C5H9O4PS [Pna21]
functional: HSE
calculated smallest direct band-gap energy E_g,dir: 6.79 eV
calculated SOC-corrected band gap: 6.76 eV

K3Sr2PaS6 [C2/m, #12]
functional: HSE
calculated smallest direct band-gap energy E_g,dir: 3.45 eV
calculated SOC-corrected band gap: 3.35 eV
calculated direct band gap with SOC: 3.35 eV